DFT results

According to r2SCAN+U, CrF7NaZr in Cmcm has an E_f of -3.39 eV/atom.

At the HSE06+D3 level, InBr3 in P63/mmc shows an E_f of -0.78 eV/atom. In the lab, InBr3 (C2/m) shows a formation enthalpy of -1.11 eV/atom (298 K).